First-principles data

hexagonal gallium(III) nitride, Fe replacing Ga next to a Be interstitial, charge +2, spin 5/2, about Cs symmetry, nucleus: N with 1 Fe at 1.95 Å and 3 Ga at 1.95 to 1.96 Å, 1.95 Å from the atom with the most spin, mean of 2 alike; hybrid DFT (HSE06); nitrogen-14 hyperfine interaction tensor eigenvalue closest to zero 3.74 MHz; ¹⁴N principal hyperfine coupling constant (middle by magnitude) 3.95 MHz; largest-magnitude principal value of the ¹⁴N hyperfine tensor 6.99 MHz; core-polarization contribution to the ¹⁴N isotropic hyperfine coupling constant -1.73 MHz
BN (boron nitride) [#216], S replacing N next to a H interstitial, charge +1, spin 1/2, about Cs symmetry, nucleus: N with 4 B at 1.52 to 1.58 Å, 3.92 Å from the atom with the most spin; hybrid DFT (HSE06) (remark: this charge is never the stable one); nitrogen-14 hyperfine interaction tensor eigenvalue closest to zero 7.58 MHz; ¹⁴N principal hyperfine coupling constant (middle by magnitude) 7.59 MHz; largest-magnitude principal value of the ¹⁴N hyperfine tensor 9.63 MHz; core-polarization contribution to the ¹⁴N isotropic hyperfine coupling constant -0.46 MHz
wurtzite aluminium nitride, Ge replacing Al next to Mg replacing Al, charge +1, spin 1/2, about Cs symmetry, nucleus: N with 3 Al at 1.91 Å and 1 Mg at 2.20 Å, with the most spin; hybrid DFT (HSE06); nitrogen-14 hyperfine interaction tensor eigenvalue closest to zero -14.1 MHz; ¹⁴N principal hyperfine coupling constant (middle by magnitude) -14.1 MHz; largest-magnitude principal value of the ¹⁴N hyperfine tensor 78.5 MHz; core-polarization contribution to the ¹⁴N isotropic hyperfine coupling constant -30.6 MHz
beta-Si3N4 [P63/m], Rh on Si's site, charge -2, spin 3/2, about Cs symmetry, nucleus: N with 3 Si at 1.74 to 1.76 Å, 2.95 Å from the atom with the most spin; hybrid DFT (HSE06); nitrogen-14 hyperfine interaction tensor eigenvalue closest to zero 2.71 MHz; ¹⁴N principal hyperfine coupling constant (middle by magnitude) 2.77 MHz; largest-magnitude principal value of the ¹⁴N hyperfine tensor 5.09 MHz; core-polarization contribution to the ¹⁴N isotropic hyperfine coupling constant -0.59 MHz